RbSnInBr₄Cl₂ in C2, monoclinic / r2SCAN+D3(BJ) / calculated band gap 2.5 eV
Ca2NiPtGa in Imm2, at 3 GPa / HSE06 / volume 20 Å³/atom